Simulation summary

| Formula | Symmetry | Theory | Remark | Enthalpy of mixing ΔH_mix from the R3c end members Au3PS3 and Au3AsS3 [meV atom⁻¹] |
|---|---|---|---|---|
| Au6AsPS6 | R3 | LDA | doubtful: it includes the strain energy of another functional's geometry | 1.026 |